DFT results

Q: What does PET-OMat-S (machine-learned potential) give for W2Mo2Ni [P1] (remark: without LO-TO splitting)?
A: The highest zone-center phonon is 227 cm⁻¹.

Task: estimate the PET-MAD-S 1.6 (machine-learned potential) result for Ca₃Mg₆Sb₂NAs₃ [P31m].
Answer: elastic constant C44 29.03 GPa, Poisson's ratio (Hill average) 0.216, longitudinal speed of sound in a polycrystal 4.900 km/s, transverse speed of sound in a polycrystal 2.949 km/s and elastic Debye temperature 336.1 K

Task: estimate the hybrid DFT (HSE06) result for Pb2Cd2SnSe5 [P-1] (at 1 GPa).
Answer: computed band gap 0.84 eV

Task: estimate the MACE-MPA-0 (machine-learned potential) result for scheelite-type ErAsO₄.
Answer: shear modulus (Hill average) 63.04 GPa, Young's modulus (Hill average) 165.1 GPa, elastic constant C11 255.8 GPa, elastic constant C12 118.4 GPa, elastic constant C13 94.81 GPa and elastic constant C33 192.7 GPa

Q: What does DFT (PBEsol) give for PtAu₂Ag₄ [Cmmm] (lattice parameters set to PtAu₂Cu₄ values)?
A: The density of states within about 0.2 eV of the Fermi level is 0.271 states/eV per atom.

Q: What does evGW0@r2SCAN give for Ca₅Bi₂O₂ [P4/mmm] (+1.2% (001) biaxial strain)?
A: The computed band gap is 2.23 eV.

Q: What does MACE-MPA-0 (machine-learned potential) give for K2TaNbO6 [Fm-3m]?
A: The volume is 13.2 Å³ per atom.

Q: What does r2SCAN+rVV10+SOC give for SrAu₃Ga [P4/nmm] (remark: doubtful: it includes the strain energy of another functional's geometry)?
A: The formation energy is -0.58 eV per atom.